Computed values

orthorhombic ordered Cs0.75Na0.25Sn in Cmcm, recoil-free γ-ray resonance absorption by tin-119 / r2SCAN meta-GGA / ⟨δ⟩ relative to CaSnO3 or SnO2 2.33 mm/s
La8In3Sn in Pmmn, 119Sn Mössbauer spectrum / r2SCAN meta-GGA / ⟨δ⟩ relative to CaSnO3 or SnO2 1.85 mm/s
monoclinic Ag2AuSn4 in C2/m, recoil-free γ-ray resonance absorption by tin-119 / r2SCAN meta-GGA / ⟨δ⟩ relative to CaSnO3 or SnO2 2.51 mm/s
TiCuSn2 in P4/nmm, 119Sn Mössbauer spectrum / r2SCAN meta-GGA / ⟨δ⟩ relative to CaSnO3 or SnO2 1.88 mm/s
rhombohedral Mg2Ni3Sn2 in R3m, recoil-free γ-ray resonance absorption by tin-119 / r2SCAN meta-GGA / ⟨δ⟩ relative to CaSnO3 or SnO2 1.54 mm/s
rhombohedral Rh2PtSn4 in R-3m, recoil-free γ-ray resonance absorption by tin-119 / r2SCAN meta-GGA / ⟨δ⟩ relative to CaSnO3 or SnO2 1.81 mm/s
monoclinic Y2CoSn3 in Cm, recoil-free γ-ray resonance absorption by tin-119 / r2SCAN meta-GGA / ⟨δ⟩ relative to CaSnO3 or SnO2 1.96 mm/s
tetragonal Ca2Ir4InSn3 in P-4m2, recoil-free γ-ray resonance absorption by tin-119 / r2SCAN meta-GGA / ⟨δ⟩ relative to CaSnO3 or SnO2 1.52 mm/s
RbKSn2Bi2 in P3m1, 119Sn Mössbauer spectrum / r2SCAN+rVV10 / ⟨δ⟩ relative to CaSnO3 or SnO2 2.46 mm/s
monoclinic FeSn in C2/m, recoil-free γ-ray resonance absorption by tin-119 / r2SCAN meta-GGA / ⟨δ⟩ relative to CaSnO3 or SnO2 1.86 mm/s
rhombohedral CsNaSn2I6 in R3, recoil-free γ-ray resonance absorption by tin-119 / r2SCAN+rVV10 / ⟨δ⟩ relative to CaSnO3 or SnO2 3.89 mm/s
tetragonal Ba2RhPd3Sn4 in P-4m2, recoil-free γ-ray resonance absorption by tin-119 / r2SCAN meta-GGA / ⟨δ⟩ relative to CaSnO3 or SnO2 1.93 mm/s
orthorhombic La4GaSn3 in Pmm2, recoil-free γ-ray resonance absorption by tin-119 / r2SCAN meta-GGA / ⟨δ⟩ relative to CaSnO3 or SnO2 1.93 mm/s
PdAu5Sn8 in I-4, 119Sn Mössbauer spectrum / r2SCAN meta-GGA / ⟨δ⟩ relative to CaSnO3 or SnO2 2.69 mm/s
trigonal Hf3NbSn2C2 in P3m1, recoil-free γ-ray resonance absorption by tin-119 / r2SCAN meta-GGA / ⟨δ⟩ relative to CaSnO3 or SnO2 1.98 mm/s
monoclinic Sc2FeSn2 in C2/m, recoil-free γ-ray resonance absorption by tin-119 / r2SCAN meta-GGA / ⟨δ⟩ relative to CaSnO3 or SnO2 1.75 mm/s
tetragonal Ba2Mg3GaSn4 in P-4m2, recoil-free γ-ray resonance absorption by tin-119 / r2SCAN meta-GGA / ⟨δ⟩ relative to CaSnO3 or SnO2 2.06 mm/s
Ba3Pt4Sn4 in Immm, 119Sn Mössbauer spectrum / r2SCAN meta-GGA / ⟨δ⟩ relative to CaSnO3 or SnO2 1.85 mm/s
orthorhombic Tb6Ni2Sn in Immm, recoil-free γ-ray resonance absorption by tin-119 / r2SCAN meta-GGA / ⟨δ⟩ relative to CaSnO3 or SnO2 1.81 mm/s
triclinic CuAuSn3 in P-1, recoil-free γ-ray resonance absorption by tin-119 / r2SCAN meta-GGA / ⟨δ⟩ relative to CaSnO3 or SnO2 2.57 mm/s
orthorhombic Sr2Rh3Sn5 in Ibam, recoil-free γ-ray resonance absorption by tin-119 / r2SCAN meta-GGA / ⟨δ⟩ relative to CaSnO3 or SnO2 1.89 mm/s
tetragonal Pd12Sn3As in P4/mmm, recoil-free γ-ray resonance absorption by tin-119 / r2SCAN meta-GGA / ⟨δ⟩ relative to CaSnO3 or SnO2 1.69 mm/s
monoclinic Sr2PdSn2 in C2/m, recoil-free γ-ray resonance absorption by tin-119 / r2SCAN meta-GGA / ⟨δ⟩ relative to CaSnO3 or SnO2 1.99 mm/s
monoclinic Sc3Fe2Sn4 in C2/m, recoil-free γ-ray resonance absorption by tin-119 / r2SCAN meta-GGA / ⟨δ⟩ relative to CaSnO3 or SnO2 1.87 mm/s
orthorhombic SrAuSn3 in Cmmm, recoil-free γ-ray resonance absorption by tin-119 / r2SCAN meta-GGA / ⟨δ⟩ relative to CaSnO3 or SnO2 2.14 mm/s
Ag3AuSn6 in P21/c, 119Sn Mössbauer spectrum / r2SCAN meta-GGA / ⟨δ⟩ relative to CaSnO3 or SnO2 2.53 mm/s
tetragonal Ba2IrPt3Sn4 in P-4m2, recoil-free γ-ray resonance absorption by tin-119 / r2SCAN meta-GGA / ⟨δ⟩ relative to CaSnO3 or SnO2 1.77 mm/s
Sn3SbSe2 in Pnma, 119Sn Mössbauer spectrum / r2SCAN+rVV10 / ⟨δ⟩ relative to CaSnO3 or SnO2 3.19 mm/s
AgBiSn2S4 in P2/m, 119Sn Mössbauer spectrum / r2SCAN meta-GGA / ⟨δ⟩ relative to CaSnO3 or SnO2 3.81 mm/s
tetragonal La2Rh3IrSn4 in P-4m2, recoil-free γ-ray resonance absorption by tin-119 / r2SCAN meta-GGA / ⟨δ⟩ relative to CaSnO3 or SnO2 1.63 mm/s
monoclinic Sr5Al2Sn5 in C2/m, recoil-free γ-ray resonance absorption by tin-119 / r2SCAN meta-GGA / ⟨δ⟩ relative to CaSnO3 or SnO2 2.10 mm/s
tetragonal Ca5Sn3O in I4/mcm, recoil-free γ-ray resonance absorption by tin-119 / r2SCAN meta-GGA / ⟨δ⟩ relative to CaSnO3 or SnO2 1.99 mm/s